r²SCAN gives orthorhombic Ca₂HfGeO₆ (space group Cmc2₁, no. 36) a shear modulus of 60 GPa and a Young's modulus E of 153 GPa.

r²SCAN predicts that rhombohedral TiTaVCr₃ (space group R3m, no. 160) has a magnetic moment per atom of 0.00 μ_B/atom.

r2SCAN+rVV10 predicts that TaIr₃(100) (Pm-3m) grown on SrTiO₃(100) (Pm-3m) has a minimum atom–atom distance between film and substrate of 2.07 Å and an interface dipole barrier of 0.934 eV.

r2SCAN+rVV10 with HSE06 band edges gives CaS(100) (Fm-3m)/ScF₃(100) (Pm-3m) a valence-band edge of CaS above that of ScF₃ of 4.51 eV and a conduction-band edge of CaS above that of ScF₃ of -0.886 eV.

r2SCAN+rVV10 with HSE06 band edges predicts that RbTmO₂(0001) (R-3m) covered by Co₂FeAl(111) (Fm-3m) (remark: this method failed a lab check: a barrier's change between two metals on one substrate; 4f levels left out) has a φ_Bn of 4.32 eV and a φ_Bp of 0.798 eV.

r2SCAN+rVV10 gives Fm-3m Co(100) on Fm-3m SrPo(100) (remark: this method failed a lab check: work of separation) an ideal work of separation (W_sep) of 1.23 J/m^2.

r2SCAN+rVV10 gives the Mo(111)/single-layer WSSe (S side down) contact (remark: the sheet didn't stay whole) an unrelaxed work of separation W_sep of 2.02 J/m^2, an interlayer distance of 1.83 Å, a contact work function of 4.03 eV and a change in E_vac after adding the 2D layer of 0.0450 eV.

r²SCAN predicts that orthorhombic ordered Sn₀.₈₇₅Ge₀.₁₂₅O₂ (space group Immm, no. 71) has a magnetic moment per atom of 0.00 μ_B/atom.